| compound | symmetry | method | result |
|---|---|---|---|
| orthorhombic Ac2PuTe3 | Immm | r2SCAN+rVV10 | closest Pu–Te contact distance 3.19 Å; closest Ac–Te contact distance 3.29 Å |
| cubic Ba2AlIrO6 | Fm-3m | DFT (r2SCAN) | closest Al–O contact distance 1.95 Å; closest Ir–O contact distance 2.00 Å; closest Ba–O contact distance 2.79 Å |
| cubic Ba4Zn6F19 | I23 | DFT (r2SCAN) | closest Zn–F contact distance 2.04 Å; closest Ba–F contact distance 2.72 Å |
| monoclinic CaY2HfN4 | P2/m | DFT (r2SCAN) | closest Hf–N contact distance 2.26 Å; closest Y–N contact distance 2.36 Å; closest Ca–N contact distance 2.41 Å |
| NiPd4Ag | P4/mmm | DFT (r2SCAN) | closest Ni–Pd contact distance 2.57 Å; closest Ag–Ag contact distance 2.77 Å; closest Pd–Pd contact distance 2.77 Å |
| Rb3UPu2S6 | C2/m | r2SCAN+rVV10 | closest U–S contact distance 2.80 Å; closest Pu–S contact distance 2.83 Å; closest Rb–S contact distance 3.32 Å |
| tetragonal Hf2WNi | P4/mmm | DFT (r2SCAN) | closest Hf–Ni contact distance 2.80 Å; closest Hf–W contact distance 2.83 Å |
| Cs2HI | R-3m | r2SCAN+rVV10 | closest Cs–H contact distance 3.27 Å; closest Cs–I contact distance 3.77 Å |
| hexagonal LaAuGe | P6_3mc | DFT (r2SCAN) | closest Au–Ge contact distance 2.61 Å; closest La–Ge contact distance 3.20 Å |
| BaGd2Mn2O7 | P42/mnm | r2SCAN+U | closest Mn–O contact distance 1.98 Å; closest Gd–O contact distance 2.22 Å; closest Ba–O contact distance 2.70 Å |
| orthorhombic KAc2UO6 | Pnnm | r2SCAN+U | closest U–O contact distance 2.11 Å; closest Ac–O contact distance 2.47 Å; closest K–O contact distance 2.52 Å |
| rhombohedral Sc2Co3Pt | R-3m | DFT (r2SCAN) | closest Co–Co contact distance 2.40 Å; closest Co–Pt contact distance 2.61 Å; closest Sc–Co contact distance 2.84 Å |
| CsMn2O4 | Pmmn | r2SCAN+U | closest Mn–O contact distance 1.91 Å; closest Cs–O contact distance 2.87 Å |
| rhombohedral CaLaPt10Sb2 | R-3 | DFT (r2SCAN) | closest Pt–Sb contact distance 2.52 Å; closest Pt–Pt contact distance 2.72 Å; closest La–Pt contact distance 3.10 Å; closest Ca–Pt contact distance 3.17 Å |
| triclinic Na2CaP2O7 | P-1 | DFT (r2SCAN) | closest P–O contact distance 1.52 Å; closest Na–O contact distance 2.28 Å; closest Ca–O contact distance 2.31 Å |
| tetragonal Ta2NbAu2 | I4/mmm | DFT (r2SCAN) | closest Ta–Au contact distance 2.83 Å; closest Ta–Nb contact distance 2.85 Å |
| monoclinic Ba2B6O9(OH)4 | P2_1 | DFT (r2SCAN) | closest H–O contact distance 0.97 Å; closest B–O contact distance 1.36 Å; closest Ba–O contact distance 2.66 Å |
| AgZnGa2 | C2/c | DFT (r2SCAN) | closest Zn–Ga contact distance 2.58 Å; closest Ag–Ga contact distance 2.63 Å |
| orthorhombic HfZrCo | Ima2 | DFT (r2SCAN) | closest Hf–Co contact distance 2.69 Å; closest Zr–Co contact distance 2.70 Å |
| CaMg14CoO16 | P4/mmm | r2SCAN+U | closest Mg–O contact distance 2.01 Å; closest Co–O contact distance 2.13 Å; closest Ca–O contact distance 2.14 Å |
| tetragonal CoNiRh2 | I-4m2 | DFT (r2SCAN) | closest Co–Rh contact distance 2.59 Å; closest Ni–Rh contact distance 2.59 Å |
| orthorhombic Pd2Cu3Au3 | Immm | DFT (r2SCAN) | closest Pd–Cu contact distance 2.66 Å; closest Cu–Au contact distance 2.70 Å |
| trigonal TlCaUBr6 | P-31c | r2SCAN+U | closest Ca–Br contact distance 2.90 Å; closest U–Br contact distance 2.93 Å; closest Tl–Br contact distance 3.34 Å |
| monoclinic Y3Te2Se2 | C2/m | r2SCAN+rVV10 | closest Y–Se contact distance 2.89 Å; closest Y–Te contact distance 3.01 Å |